Crystal  Space group  System  Functional  Result
monoclinic titanium indium oxide Ti₆In₂O  C2/m  -  r²SCAN+DMFT at 600 K with a fixed double counting, paramagnetic  paramagnetic DMFT band gap 0.0 eV; DMFT quasiparticle mass enhancement m*/mb 1.30; instantaneous on-site magnetic moment m_inst (DMFT) 1.625 μ_B; long-lived local magnetic moment (DMFT) 0.23 μ_B
orthorhombic YCoSn intermetallic  Pnma  double counting: fixed, bands: pbesol, kelvin: 1200  PBEsol+DMFT at 1200 K with a fixed double counting, paramagnetic  paramagnetic DMFT band gap 0.0 eV; DMFT quasiparticle mass enhancement m*/mb 1.54; Sommerfeld coefficient γ per formula unit from DMFT 10.0 mJ/(mol K²); largest long-lived local moment along one axis in paramagnetic DMFT 0.75 μ_B; largest instantaneous local magnetic moment along one axis from DMFT 1.518 μ_B
tetragonal yttrium nickel gallium germanide Y₂Ni₂Ga₇Ge  I4mm  -  PBEsol+DMFT at 600 K with a fixed double counting, paramagnetic  paramagnetic DMFT band gap 0.0 eV; DMFT quasiparticle mass enhancement m*/mb 1.05; Sommerfeld coefficient γ per formula unit from DMFT 11.3 mJ/(mol K²); largest instantaneous local magnetic moment along one axis from DMFT 0.98 μ_B; largest long-lived local moment along one axis in paramagnetic DMFT 0.03 μ_B
monoclinic cobalt titanium sulfide CoTi₂S₄  C2/m  -  r²SCAN+DMFT at 600 K with a fixed double counting, paramagnetic  paramagnetic DMFT band gap 0.0 eV; instantaneous on-site magnetic moment m_inst (DMFT) 1.709 μ_B; long-lived local magnetic moment (DMFT) 1.33 μ_B